Computed values

[r²SCAN] InZnCuY (space group #216): plasma frequency = 5.82 eV, v_F,rms = 9.59 ×10⁵ m/s, electrical resistivity times electron MFP = 14.0 ×10⁻¹⁶ Ω m²
[r2SCAN+U] TlTi2F7 (space group Cmmm): m_e* along c = 2.4 m_e, electron effective mass along a = 19 m_e
[r²SCAN] BeZn3Se4 (space group #121): hole eff. mass (ab plane) = 0.65 m_e, m_h* (∥ c) = 0.64 m_e
[r²SCAN] CuLa8Si2 (space group #12): CIELAB lightness = 81, redness (a*) = 0.00, yellowness (b*) = 2, CIELAB chroma = 3
[HSE06] TiZr3Ba4O12 (space group #123): calculated electronic band gap = 3.33 eV
[r2SCAN+rVV10] ZrBaSe3 (space group #62): formation energy = -1.94 eV per atom
[r2SCAN+U] Li2MnCO7P (space group #11): m_e* along b = 0.51 m_e, m_e* along c = 7.1 m_e
[r²SCAN] In5AgSr (space group #123): real part of the relative permittivity at 633 nm = -21, Im(ε) at 633 nm = 18